Simulation summary

* TiNbAgAl5 (space group P4/mmm): r2SCAN+rVV10 ΔH_f -0.23 eV atom⁻¹
* In4GeSb2Se (space group I-42m), in the In4GeSb2Te lattice: PET-MAD-S 1.6+D3(BJ) (machine-learned potential) frequency of the lowest Γ-point optical mode (negative values denote imaginary frequencies) 44.70 cm⁻¹